First-principles data

According to r²SCAN+rVV10, bis(cyclopentadienyl)dimethylhafnium adsorbed on bare Mo(110) (1.12 nm² cell) (remark: the adsorbed molecule has a nearly broken bond) has a nearest-neighbour distance from the molecule's Hf to surface Mo of 2.96 Å, a nearest-neighbour distance from the molecule's C to surface Mo of 2.28 Å, an adsorption-induced elongation of the molecule's longest-stretched Hf-C bond of 23 % and a net charge of the adsorbed molecule by Bader charge analysis of -0.77 e.
At the transition-state theory on rev-vdW-DF2//r²SCAN+rVV10 level, the reaction Ru(tmm)(CO)3 → C7H5O3Ru* + H* (by C-H scission, on the surface's metal atoms; Ru(tmm)(CO)3 = tricarbonyl(trimethylenemethane)ruthenium) at a full inhibitor layer of (dimethylamino)trimethylsilane (bound by SiMe3(NMe2) → SiC3H9* + C2H6N*; 1.1 per nm²) on Ru(0001) with O adatoms occupying 25% of the hcp hollow sites in a (2×2) array (1.76 nm² cell, gas at 10 Pa) (remark: not checked against measurements; no path to this product was searched; the inhibitors move aside, over an unknown barrier; with estimated vibrations) shows a lg(k_rev/s⁻¹), T = 250 °C of 7.7.
According to transition-state theory on rev-vdW-DF2//r²SCAN+rVV10, pentakis(dimethylamido)tantalum adsorbed on a full inhibitor layer of bis(dimethylamino)dimethylsilane (bound by SiMe2(NMe2)2 → SiC4H12N* + C2H6N*; 1.3 per nm²), less one molecule per cell, on bare cubic TaN(100), distorted (1.54 nm² cell) (remark: not checked against measurements; its electronic state is in doubt; the ideal slab's distortion is peculiar to this cell; with estimated vibrations) has an Arrhenius E_des for intact molecular desorption at 250 °C of 1.37 eV, a log10 of the rate constant for non-dissociative desorption in s⁻¹ at 150 °C of 6.1, a log10 of the rate constant for non-dissociative desorption in s⁻¹ at 250 °C of 9.3 and a log10 of the rate constant for non-dissociative desorption in s⁻¹ at 350 °C of 11.4.
At the transition-state theory on r²SCAN+rVV10 level, the reaction Ru(EtCp)(dmpd) → RuC14H20* (in which its Ru-C bond parts; Ru(EtCp)(dmpd) = (2,4-dimethylpentadienyl)(ethylcyclopentadienyl)ruthenium) on amorphous MoO3 surface bearing 4.1 OH groups per square nanometer, a model of the native oxide on Mo metal (1.46 nm² cell, gas at 10 Pa) (remark: this method missed its lab check on sticking probabilities; a spin crossing wasn't calculated; an approximate top, which may be no true saddle; its electronic state is in doubt; one patch of a glass that a learned potential made; the path was followed in a higher electronic state; with estimated vibrations) shows a lg(k_rev/s⁻¹), T = 250 °C of 4.8.
At the transition-state theory on r²SCAN+rVV10 level, H2 adsorbed on Si(100)-(2×1), with one H on each dimer atom, carrying the product of Si-H* + Ru(dmpd)2 → Si-Ru(dmpd)* + Hdmpd (with further changes of bonds) (1.18 nm² cell, gas at 10 Pa) (remark: not checked against measurements; includes a rearrangement of the surface; the precursor's own reaction is doubtful) shows a log10 of the equilibrium site occupancy (fraction of sites) by the intact molecule at 250 °C, neglecting reactions of -10.0.
According to r²SCAN+rVV10, the reaction RuCpEt(CO)2 → C9H9O2Ru* + H* (by C-H scission; RuCpEt(CO)2 = dicarbonyl(cyclopentadienyl)(ethyl)ruthenium) on disordered RuO2 layer on Ru(0001), with 3.8 OH per nm² (a model of ruthenium's native oxide) (1.57 nm² cell) (remark: one patch of a glass that a learned potential made) has a transition-state Bader charge of the reacting Ru atom of 1.03 e, a transition-state Bader charge of the reacting O atom of -0.89 e, a transition-state Bader charge of the reacting C atom of -0.13 e and a transition-state Bader charge of the reacting H atom of 0.35 e.
According to r²SCAN+rVV10, the reaction Cu(dmap)2 → C10H23CuN2O2* + H* (by C-H scission, with the H going to the surface's N; Cu(dmap)2 = bis(1-dimethylamino-2-propoxo)copper) on clean (100) surface of TiN (1.78 nm² cell) (remark: this method missed its lab check on barriers) has an energy of the transition state with respect to the separated reactants of -3.01 eV.
At the transition-state theory on ωB97M-V//r²SCAN+rVV10 level, tetrakis(tert-butoxo)hafnium adsorbed on amorphous Si2N2O with 1.7 NH2, 3.4 OH and 3.4 NH per nm² (1.18 nm² cell) (remark: not checked against measurements; a lower, reacted state exists; crowded by its periodic images; one patch of a glass that a learned potential made; the slab has a lower form) shows an Arrhenius E_des for intact molecular desorption at 250 °C of 1.40 eV, a log10 of the rate constant for non-dissociative desorption in s⁻¹ at 150 °C of 5.9, a log10 of the rate constant for non-dissociative desorption in s⁻¹ at 250 °C of 9.1, a log10 of the rate constant for non-dissociative desorption in s⁻¹ at 350 °C of 11.3 and a log10 of the rate constant for non-dissociative desorption in s⁻¹ at 450 °C of 12.8.